DFT results

We ran PET-OMat-S (machine-learned potential) on triclinic MgHgSn₂As₃P in P1 (+0.75% biaxial strain in the (001) plane) and found that its volume is 28.5 Å³/atom.
When orthorhombic ordered Sn₀.₅Si₀.₅O₂ in Cmmm (at 15 GPa) is calculated with DFT (PBEsol), the volume is 9.4 Å³/atom.
When rhombohedral SnZnS₂ in R3m (+0.75% biaxial strain in the (0001) plane) is calculated with DFT-LDA, the volume is 22.9 Å³/atom.
When unstrained AlN (P63mc) is measured, the band gap is 6.28 eV. We ran r2SCAN meta-GGA on wurtzite aluminium nitride (+1.5% shear strain between [1-100] and [11-20]) and found that its computed band gap is 4.93 eV.
In experiments on Xe (fcc, Fm-3m), the band gap is 9.3 eV. We ran HSE06+D3 on cubic xenon in Pm3̄n and found that its computed band gap is 7.17 eV.
When tetragonal Cs₂MoOF₅ in I4mm is calculated with r2SCAN meta-GGA (remark: doubtful: two programs disagree under PBEsol), the volume is 21.1 Å³/atom.
We ran DFT (PBEsol) on hexagonal MoAlB₄ in P6/mmm (-2.4% uniaxial strain along [1-100]) and found that its mean transverse strain is 0.476 %.
We ran r2SCAN0 on cubic potassium hexahydridosilicate in Fm3̄m and found that its computed band gap is 4.11 eV.
We ran G0W0+BSE on CsBrF2 in Pnnm (+1.5% biaxial strain in the (010) plane, other dimensions held) and found that its binding energy of the lowest direct exciton is 3.948 eV, its energy of the lowest bright exciton is 6.135 eV and its refractive index at 589 nm with excitons is 1.505.
When Hf3ZrCN2 in I4mm is calculated with HSE06 hybrid DFT, the density of states within about 0.2 eV of the Fermi level is 0.381 states/eV per atom.
We ran GAM on AgAlO2 in P63/mmc (-1.5% biaxial strain in the (11-20) plane) and found that its computed smallest direct gap is 2.443 eV.
When orthorhombic Sr₃SnSe₄ in Cmmm is calculated with HSE06 hybrid DFT, the computed smallest direct gap is 2.483 eV.